First-principles data

Formula; Symmetry; System; Method; ΔE relative to the R3 ordered structure (50% unlike pairs) [meV/atom]
rhombohedral ordered In0.5Al1.5O3; R-3; R-3 ordering, 12% unlike pairs; MACE-MPA-0 (machine-learned potential); 4.623
LaY3O6; R32; R3 order with 38% unlike pairs; DFT-PBEsol; 3.780
rhombohedral ordered In1.5Al0.5O3; R32; R3 ordering, 38% unlike pairs; DFT-PBE; 2.502
rhombohedral SnSb2O6; R3; R3 ordering, 35% unlike pairs; DFT-r2SCAN; 1.790